First-principles data

## low-density a-InGaZnO4 model with ρ = 5.24 g·cm⁻³, In atom (bonded to 5 O; 3.96 Å from the defect) at interstitial H (charge +1; as a hydroxyl; nearest metals Zn at 2.4 Å, Zn at 2.4 Å, In at 2.7 Å, In at 2.7 Å and In at 2.7 Å)
LAK on r2SCAN geometries results
remark: such values missed their lab check, which had only other elements; a learned potential made the glass
indium-115 quadrupolar coupling C_Q: 265 MHz